{"formula": "α-cristobalite SiO₂(101), Si–H coverage 4.9 nm⁻²", "case": "one impact of a neutral 25 eV Ar atom, normal incidence, aimed 0.1 Å from the highest Si atom, on a line passing 0.68 Å from an H 1.3 Å above the top and 0.10 Å from an Si at the top, slab at 0 K", "xc": "r2SCAN molecular dynamics", "remark": "the total energy wasn't well conserved; one trajectory, not a mean", "highest single-atom silicon recoil energy in the target [eV]": 8.08, "highest single-atom oxygen recoil energy in the target [eV]": 4.09, "highest single-atom hydrogen recoil energy in the target [eV]": 1.66}